r2SCAN+rVV10 run on amorphous SiO2 with 4.1 OH/nm², band of the Si-O stretch of OH bonded to Si (mixed with the bend of OH bonded to Si; motion of the slab's own bonds; the higher in wavenumber of 2 such; one mode per cell) at the reacting site after the step O-H* + SiH3(NiPr2) → O-SiH3* + HNiPr2, simulation cell of 1.5 nm² (remark: one small patch, and a learned potential made the glass; the product may have lower forms) finished: average interatomic distance in the bonds that stretch = 1.592 Å, bond-parallel Cartesian force constant k∥ between the two bonded atoms = 32.6 eV/Å², weight of the assigned motion in the band = 37 %